First-principles data

[r2SCAN+SOC] LaY4 (R-3m), (10-11) surface, 9.2 Å film (remark: doubtful: it includes the strain energy of another functional's geometry): surface energy = 1.06 J/m2
[LAK] vacancy-ordered double perovskite Rb₂PdI₆, (111)-oriented surface, 19.1 Å thick film (remark: doubtful: it includes the strain energy of another functional's geometry): surface energy = 0.10 J/m2